| Formula | Symmetry | System | Theory | Density of states within about 0.2 eV of the Fermi level [states/eV per atom] |
|---|---|---|---|---|
| Ti5Mo | P-3m1 | on the lattice of V5Mo | r²SCAN+SOC | 1.466 |